crystal	space group	system	theory	remark	result
IrSn₂	Fm3̄m	Li_{Sn}, 1/16 substitution	PBEsol	-	density of states within about 0.4 eV of the Fermi level 0.497 states/eV per atom
Ti₃Co₂Al₃(101̄0)	P6̄2m	5.8-Å-thick slab	r2SCAN	-	work function 4.14 eV
Fr₅Br₂I₃(110)	C2/m	20.3-Å-thick slab	HSE06	-	electron affinity 1.57 eV
MgTi₂C	P6₃/mmc	V_{Mg}⁰, periodic cell with 32 atoms	TM	-	density of states within about 0.4 eV of the Fermi level 0.746 states/eV per atom
Ga₅Al₂As₅Sb₂	P1	Sn_{Ga} (site 1 of 5), 1/10 substitution	r²SCAN+SOC	doubtful: it includes the strain energy of another functional's geometry	substitution energy 1.42 eV
Cs₂TlVSe₄	I4̄2m	Pb_{Tl}, 1/4 substitution	PBEsol	-	computed widest gap near the Fermi level 1.315 eV; computed gap between filled and empty levels 0.000 eV
TiAsS₄	P2/m	two-dimensional structure, 1L	r²SCAN+D3(BJ)	-	mean distance to the nearest neighbour 2.430 Å; height between the outermost atoms 2.791 Å; lattice constant a 3.404 Å; lattice constant b 6.098 Å
SrLa₄Ag₅	-	(110)-oriented film, ≈8 Å thick, Ag → Zn substitution at the outermost Ag sites	HSE06	-	computed band gap 0.00 eV